amorphous InGaZnO₄, O atom (bonded to 1 In and 2 Zn; 3.81 Å from the defect) at interstitial H (charge +1; as a hydroxyl; nearest metals Ga at 2.3 Å, In at 2.7 Å, In at 2.8 Å, Ga at 2.8 Å and In at 3.0 Å) by DFT (r2SCAN) (remark: such values missed their lab check; a learned potential made the glass) => NQCC C_Q for ¹⁷O 4.98 MHz, asymmetry η_Q of the quadrupole coupling tensor 0.77